compound, space group, system, method, remark, energy of substitution [eV]
tetragonal Zr4NbAu3, No. 123, "W_Nb, 1 of 4 replaced", vdW-DF2, doubtful: it includes the strain energy of another functional's geometry, -0.03